DFT results

the N vacancy in TiN(111)/a-HfO2/TiN(111) with Δn_O = +5.2 nm⁻² (1.1 Å inside the electrode from interface 1, at a site bonded to 6 Ti, 8.6×10¹³ per cm²) was studied in DFT-r2SCAN (remark: one site in one model; includes a wider rearrangement of the stack; not checked against measurements), where its formation energy at the electrode's Fermi level (against N2 molecules) equals 3.49 eV.